First-principles data

r²SCAN gives LiMnBO3 [P-6] a net magnetic moment μ of 0.28 μB per atom.
PBE+D3(BJ) predicts that Hf2ZrVSe8 [P-3m1] (+1% biaxial strain in the (0001) plane) has a net magnetic moment μ of 0.09 μB per atom.
r²SCAN predicts that Li4Cu2Fe2O7 [C2/c] has a net magnetic moment μ of 0.00 μB per atom.
PBE gives ordered Ba0.5Ca0.5CrO3 [P4/mmm] (spins ferromagnetic) a net magnetic moment μ of 0.40 μB per atom.
LDA gives ZnMnSeTe [R-3m] a net magnetic moment μ of 0.85 μB per atom.
PBE gives NaCo5O3F5 [Cm] (+3% uniaxial strain along [010]) (remark: not the ground state) a net magnetic moment μ of 1.07 μB per atom.
PBE predicts that RuCrCN [R3m] (at 5 GPa) has a net magnetic moment μ of 0.34 μB per atom.
WC predicts that YBiCr2O6 [R3] (+2.4% biaxial strain in the (0001) plane) has a net magnetic moment μ of 0.60 μB per atom.
PBEsol predicts that LaYV2O6 [P-3m1] (spins alternating (0001) planes) has a net magnetic moment μ of 0.00 μB per atom.
PBE predicts that BaVS3 [P63/mmc] (on the lattice of BaZrS3) has a net magnetic moment μ of 0.20 μB per atom.
HSE06 gives Cs2KHoCl6 [Fm-3m] a net magnetic moment μ of 0.40 μB per atom.
PBE predicts that PdMnSi [P-62m] has a net magnetic moment μ of 0.85 μB per atom.